Ga_Si defect coordinated to 2 Ti and 3 Si at site 2 in plane 1 of Si/a-Ti0.50Si0.50 junction sample 6 by PET-MAD (a learned potential, unrelaxed) => energy of segregation from the bulk -0.356 eV